Simulation summary

Ru (0001)/tetragonal zirconia-structured ZrO2 (001) stack / r2SCAN+rVV10 / interfacial spacing d 1.79 Å
P42/mnm MgF2(110) on Pnma YCuS2(100) / r2SCAN+rVV10 / W_sep 1.15 J/m^2 / minimum interfacial distance 2.32 Å / interfacial dipole shift -0.0120 eV
orthorhombic YGe3 (001) grown on trigonal CaMg2Sb2 (0001) / r2SCAN+rVV10 (remark: this method failed a lab check: work of separation) / W_sep 0.996 J/m^2
cubic ZrO2 (111) grown on hexagonal CdSe (10-10) / r2SCAN+rVV10 with HSE06 band edges / E_v(ZrO2) - E_v(CdSe) -2.09 eV / E_c(ZrO2) - E_c(CdSe) 1.45 eV
Gd/CdZnTe2 (110) metal-semiconductor junction / r2SCAN with HSE06 band edges (remark: this method failed a lab check: a barrier's change between two contacts on one III–V crystal; this method failed a lab check: a barrier's change between two nitrides or other such compounds on Si or Ge; 4f levels left out) / n-SBH 0.539 eV / p-SBH 0.938 eV
Fm-3m SrCl2(111) on R3m MoS2(0001) / r2SCAN+rVV10 with HSE06 band edges / E_v(SrCl2) - E_v(MoS2) -2.42 eV / E_c(SrCl2) - E_c(MoS2) 2.82 eV
In0.25Ga0.75As0.6875Sb0.3125/AlAs0.25Sb0.75 on InP(001) / HSE06 + spin-orbit coupling / E_c(AlAs0.25Sb0.75) - E_c(In0.25Ga0.75As0.6875Sb0.3125) 0.603 eV / E_v(In0.25Ga0.75As0.6875Sb0.3125) - E_v(AlAs0.25Sb0.75) 0.110 eV / computed energy gap of In0.25Ga0.75As0.6875Sb0.3125 0.550 eV / computed energy gap of AlAs0.25Sb0.75 1.26 eV
cubic LaSe (100) grown on cubic Nb3Al2C (100) / r2SCAN+rVV10 / W_sep 1.83 J/m^2 / minimum interfacial distance 2.65 Å / contact potential difference Φ(LaSe) − Φ(Nb3Al2C) -1.78 eV